| formula | symmetry | functional | spin polarization near the Fermi level [%] | largest local spin magnetic moment μ_spin [Bohr magnetons] |
|---|---|---|---|---|
| WCo6 | I4/mmm, No. 139 | PBEsol | -55.22 | 1.635 |